Simulation summary

Within r2SCAN+rVV10, PAsO4 (Pnma) (-1.6% biaxial strain in the (001) plane) is found to have a theoretical smallest direct gap of 5.467 eV.